Calculated properties

MoTiS3Se (P3m1, no. 156) | DFT-LDA (remark: doubtful) | near-Fermi-level density of states (DOS, window half-width ≈ 0.2 eV) 0.278 states/eV per atom
Al2Ga3InN6 (Cm, no. 8), +2% biaxial strain in the (001) plane | mBJ | electron band mass 0.26 m0